compound, system, method, remark, F IAO charge (ground state) [e]
SiO2/Si(110) interface, "added F atom (bonded to 1 Si at 1.60 Å; 0.5 Å into the amorphous SiO2 from the interface) at a Si dangling bond (backed by three Si, a centre of the Pb family) with added F (charge 0; 0.1 Å into the Si from the interface) in a stack", HSE, one small model of the interface, -0.53